Computed values

r2SCAN+rVV10 run on C12H16OSe2 (P-1, No. 2) finished: VB1–VB2 splitting = 0.16 eV
r2SCAN+rVV10 run on C7H5NO4 (P-1, No. 2) finished: VB1–VB2 splitting = 0.02 eV
r2SCAN+rVV10 run on C14H10CdN12S2 (C2/c, No. 15) finished: VB1–VB2 splitting = 0.00 eV
DFT-r2SCAN run on SrCaF4 (P4/mmm) finished: VB1–VB2 splitting = 0.01 eV
DFT-r2SCAN run on Rb3YF6 (I4/mmm) finished: VB1–VB2 splitting = 0.00 eV
DFT-r2SCAN run on Mg3Ti2O7 (Cmc21) finished: VB1–VB2 splitting = 0.07 eV
r2SCAN+rVV10 run on Al1 Cs1 S3 (Cc, No. 9) finished: VB1–VB2 splitting = 0.12 eV
r2SCAN+rVV10 run on Rb2KBiBr6 (P21/c) finished: VB1–VB2 splitting = 0.00 eV
DFT-r2SCAN run on Ba1 O8 P2 Th1 (C2/c, No. 15) finished: VB1–VB2 splitting = 0.00 eV
r2SCAN+rVV10 run on C10H8Cl2N2S2Si (P-1) finished: VB1–VB2 splitting = 0.01 eV
DFT-r2SCAN run on Ge1 La3 Li1 S7 (P63, No. 173) finished: VB1–VB2 splitting = 0.04 eV
DFT-r2SCAN run on Tl2RhF5 (C2/c) finished: VB1–VB2 splitting = 0.02 eV